Calculated properties

tetragonal Al2 Si1 Te1 (I-42d), point defect Ge<sub>Al</sub>, 1 of 16 replaced / r2SCAN+rVV10 (remark: doubtful) / total magnetization of the cell: 0.333 Bohr magnetons / maximum site-projected spin moment: 0.066 Bohr magnetons
Hf5In3 (Cmmm) / TM / DOS near E<sub>F</sub> (about ±0.4 eV): 0.819 states/eV per atom
MnAl, (100) film, about 8 Å thick (on the ordered crystal's own axes) / r2SCAN / DOS near E<sub>F</sub> (about ±0.2 eV): 0.543 states/eV per atom / spin polarization near the Fermi level: -28.16 % / maximum site-projected spin moment: 3.580 Bohr magnetons
hexagonal Mg3 Sc3 Y1 (P6<sub>3</sub>/m) / r2SCAN / cell volume per atom: 25.2 Å3/atom